| formula | space group | functional | result |
|---|---|---|---|
| Ba6IrP2Br3 | C2/m | r2SCAN+rVV10 | rms displacement along one axis at 298 K (Ba) 0.113 Å; rms displacement along one axis at 298 K (Ir) 0.125 Å; rms displacement along one axis at 298 K (P) 0.113 Å; rms displacement along one axis at 298 K (Br) 0.140 Å |
| tetragonal Ca3Mn2Ge3O12 garnet | - | r2SCAN+U | rms displacement along one axis at 298 K (Ca) 0.080 Å; rms displacement along one axis at 298 K (Mn) 0.065 Å; rms displacement along one axis at 298 K (Ge) 0.067 Å; rms displacement along one axis at 298 K (O) 0.082 Å |
| TaSe2 | P-6m2 | r2SCAN+rVV10 | rms displacement along one axis at 298 K (Ta) 0.077 Å; rms displacement along one axis at 298 K (Se) 0.082 Å |
| AlGeS | R-3m | r2SCAN+rVV10 | rms displacement along one axis at 298 K (Al) 0.103 Å; rms displacement along one axis at 298 K (Ge) 0.108 Å; rms displacement along one axis at 298 K (S) 0.104 Å |
| ScB2C2 | Pbam | DFT (r2SCAN) | rms displacement along one axis at 298 K (Sc) 0.060 Å; rms displacement along one axis at 298 K (B) 0.060 Å; rms displacement along one axis at 298 K (C) 0.060 Å |
| Ba5(BO3)3(CN) | C2221 | DFT (r2SCAN) | rms displacement along one axis at 298 K (Ba) 0.101 Å; rms displacement along one axis at 298 K (B) 0.095 Å; rms displacement along one axis at 298 K (C) 0.167 Å; rms displacement along one axis at 298 K (O) 0.118 Å; rms displacement along one axis at 298 K (N) 0.177 Å |
| Ti2Si | I4/mcm | DFT (r2SCAN) | rms displacement along one axis at 298 K (Ti) 0.063 Å; rms displacement along one axis at 298 K (Si) 0.062 Å |
| Rb2AgBr3 | Pnma | r2SCAN+rVV10 | rms displacement along one axis at 298 K (Rb) 0.167 Å; rms displacement along one axis at 298 K (Ag) 0.188 Å; rms displacement along one axis at 298 K (Br) 0.167 Å |